Simulation summary

When HfI4 adsorbed on a full inhibitor layer of acetylacetone (enol) (bound by Hacac + OH* → C5H7O2* + H2O; 3.3 per nm²), less one molecule per cell, on amorphous HfO2 with 6.7 OH per nm² (1.19 nm² cell) is calculated with transition-state theory on optB88-vdW//r2SCAN+rVV10 (remark: not checked against measurements; one patch of a glass that a learned potential made; with estimated vibrations), the activation energy for molecular desorption from the Arrhenius equation at 250 °C is 1.32 eV, the log10 k_des (k_des in s⁻¹) for desorption of the intact molecule at 150 °C is 2.8, the log10 k_des (k_des in s⁻¹) for desorption of the intact molecule at 250 °C is 5.8 and the log10 k_des (k_des in s⁻¹) for desorption of the intact molecule at 350 °C is 7.8.

We ran transition-state theory on r2SCAN+rVV10 on tris(acetylacetonato)iridium adsorbed on a full inhibitor layer of (dimethylamino)trimethylsilane (bound by SiMe3(NMe2) + H* → SiC3H9* + C2H7N; 2.8 per nm²) on amorphous SiO2 with 4.1×10¹⁴ OH/cm² (1.45 nm² supercell) (remark: not checked against measurements; crowded by its periodic images; one patch of a glass that a learned potential made; the slab has a lower form; with estimated vibrations) and found that its activation energy for molecular desorption from the Arrhenius equation at 250 °C is 0.74 eV, its log10(ν_des / s⁻¹) for desorption of the intact molecule at 250 °C is 18.9, its log10 k_des (k_des in s⁻¹) for desorption of the intact molecule at 150 °C is 10.1, its log10 k_des (k_des in s⁻¹) for desorption of the intact molecule at 250 °C is 11.8 and its log10 k_des (k_des in s⁻¹) for desorption of the intact molecule at 350 °C is 12.9.

When (dimethylamino)trimethylsilane adsorbed on hydroxylated ZrO2(-111) in the monoclinic phase, with 4.5 bridging OH/nm² (1.33 nm² supercell) is calculated with transition-state theory on HSE06-D3(BJ)//r2SCAN+rVV10 (remark: not checked against measurements; includes a rearrangement of the surface), the activation energy for molecular desorption from the Arrhenius equation at 250 °C is 1.19 eV, the log10 k_des (k_des in s⁻¹) for desorption of the intact molecule at 150 °C is 4.9, the log10 k_des (k_des in s⁻¹) for desorption of the intact molecule at 250 °C is 7.6, the log10 k_des (k_des in s⁻¹) for desorption of the intact molecule at 350 °C is 9.4 and the log10 k_des (k_des in s⁻¹) for desorption of the intact molecule at 450 °C is 10.7.

We ran transition-state theory on ωB97M-V//r2SCAN+rVV10 on tetraisopropoxohafnium adsorbed on β-Si3N4(0001) with 6.0 OH/nm² and 6.0 NH/nm² (1.50 nm² supercell) (remark: not checked against measurements; the slab has a lower form) and found that its activation energy for molecular desorption from the Arrhenius equation at 250 °C is 1.73 eV, its log10 k_des (k_des in s⁻¹) for desorption of the intact molecule at 150 °C is 1.0, its log10 k_des (k_des in s⁻¹) for desorption of the intact molecule at 250 °C is 5.0, its log10 k_des (k_des in s⁻¹) for desorption of the intact molecule at 350 °C is 7.6 and its log10 k_des (k_des in s⁻¹) for desorption of the intact molecule at 450 °C is 9.6.

We ran transition-state theory on rev-vdW-DF2//r2SCAN+rVV10 on RuO4 adsorbed on a full inhibitor layer of C6H6 (bound by C6H6 → C6H6*; 2.5 per nm²) on bare Ru(0001) slab (1.57 nm² supercell) (remark: not checked against measurements; with estimated vibrations) and found that its activation energy for molecular desorption from the Arrhenius equation at 250 °C is 1.49 eV, its log10 k_des (k_des in s⁻¹) for desorption of the intact molecule at 150 °C is -0.6, its log10 k_des (k_des in s⁻¹) for desorption of the intact molecule at 250 °C is 2.9 and its log10 k_des (k_des in s⁻¹) for desorption of the intact molecule at 350 °C is 5.1.

When TiCl4 adsorbed on a full inhibitor layer of aniline (bound by aniline + OH* → C6H6N* + H2O; 2.7 per nm²) on amorphous TiO2 with 4.1×10¹⁴ OH/cm² (1.46 nm² supercell) is calculated with transition-state theory on optB88-vdW//r2SCAN+rVV10 (remark: not checked against measurements; one patch of a glass that a learned potential made; with estimated vibrations), the activation energy for molecular desorption from the Arrhenius equation at 250 °C is 1.87 eV, the log10 k_des (k_des in s⁻¹) for desorption of the intact molecule at 150 °C is -6.0, the log10 k_des (k_des in s⁻¹) for desorption of the intact molecule at 250 °C is -1.7 and the log10 k_des (k_des in s⁻¹) for desorption of the intact molecule at 350 °C is 1.2.

When Mo(C6H6)2 adsorbed on a full inhibitor layer of (dimethylamino)trimethylsilane (bound by SiMe3(NMe2) → SiC5H14N* + ½ H2; 2.0 per nm²) on bare Mo(110) (1.54 nm² cell) is calculated with transition-state theory on rev-vdW-DF2//r2SCAN+rVV10 (remark: not checked against measurements; a structure isn't fully relaxed; with estimated vibrations), the activation energy for molecular desorption from the Arrhenius equation at 250 °C is 0.44 eV, the log10 k_des (k_des in s⁻¹) for desorption of the intact molecule at 150 °C is 11.1, the log10 k_des (k_des in s⁻¹) for desorption of the intact molecule at 250 °C is 12.2 and the log10 k_des (k_des in s⁻¹) for desorption of the intact molecule at 350 °C is 12.8.

We ran transition-state theory on rev-vdW-DF2//r2SCAN+rVV10 on methoxo(methyl)bis(methylcyclopentadienyl)hafnium adsorbed on amorphous Al2O3 with 7.2×10¹⁴ OH/cm² (2.22 nm² supercell) (remark: not checked against measurements; includes a rearrangement of the surface; one patch of a glass that a learned potential made; the slab has a lower form) and found that its activation energy for molecular desorption from the Arrhenius equation at 250 °C is 1.02 eV, its log10 k_des (k_des in s⁻¹) for desorption of the intact molecule at 150 °C is 10.5 and its log10 k_des (k_des in s⁻¹) for desorption of the intact molecule at 250 °C is 12.9.